Calculated properties

Q: What does rev-vdW-DF2//r²SCAN+rVV10 give for the reaction 1/2 Br2(g) → Br(surface) on Br adsorbed on clean TiN(100), coverage 16.8 nm⁻² (cell area 0.71 nm²) (remark: not checked against measurements; a rebuilt layer, which a real surface needn't reach; the slab may be too thin)?
A: The mean reaction energy (from zero up to this coverage) is -0.95 eV and the mean reaction energy (from 11.2 per nm² up to this coverage) is -0.14 eV.

Q: What does PBE0-D3(BJ)//ωB97X-D3(BJ) give for the electron-capture-induced dissociation of vapor-phase Ru(N2) into N2 and Ru⁻ (remark: not checked against measurements; an atom's spin-orbit lowering may be too small)?
A: The thermochemical threshold energy at 0 K is -0.08 eV.